monoclinic Li-La-Mg compound LiLaMg11 (space group #12)
functional: r2SCAN
plasma energy: 3.72 eV
Fermi-surface rms average of v_F: 5.64 ×10⁵ m/s
ρλ: 21.9 ×10⁻¹⁶ Ω m²
minimum plasma frequency: 2.98 eV
largest principal plasma frequency: 4.68 eV
best-axis ρλ: 14.6 ×10⁻¹⁶ Ω m²

orthorhombic InAsS3 (space group #36)
functional: HSE06
calculated minimum direct band gap: 2.09 eV
calculated E_gap with SO coupling: 1.48 eV

orthorhombic Ba-Pd-Ga-Al compound Ba2Pd2GaAl (space group #72)
functional: r²SCAN+rVV10
electric field gradient (EFG) V_zz at barium nuclei: 2.56 ×10²¹ V/m²
quadrupole asymmetry parameter for barium: 0.00
Ba quadrupolar coupling magnitude: 14.6 MHz
max. NQR freq. (Ba): 7.30 MHz
electric field gradient (EFG) V_zz at palladium nuclei: 1.16 ×10²¹ V/m²
quadrupole asymmetry parameter for palladium: 0.03

triclinic Li2MnV(P2O7)2 (space group #1)
functional: r²SCAN+U
atomic volume: 12 Å3/atom